DFT results

Formula, Symmetry, System, Functional, Remark, Result
Sc2AlN3, P-3m1, P3m1 order with 17% unlike pairs, GGA-PBEsol, -, volume per atom 10.2 Å3/atom
Ag5Ti2F13, C2/m, -, PET-MAD-S 1.6 (machine-learned potential), without LO-TO splitting, highest-frequency Γ mode without LO–TO splitting 544 cm-1